DFT results

Calculations on Al5PAs2Sb2 in Cm with PBE+D3(BJ) yield a calculated smallest valence-to-conduction band gap at the same k-point of 1.159 eV.